DFT results

Formula  Method  d_min(Si–Mo), adsorbate Si to surface Mo [Å]  Shortest bond between an Si atom of the adsorbate and an Si atom of the surface [Å]  d_min(Br–Mo), adsorbate Br to surface Mo [Å]  d_C–H of the adsorbed species [Å]  d_C–Si of the adsorbed species [Å]  max. Si-Br bond length (adsorbate) [Å]
SiBr2CH3 on a tetragonal MoSi2(110) surface terminated by both Mo and Si atoms  rev-vdW-DF2  2.48  2.78  2.75  1.10  1.89  2.58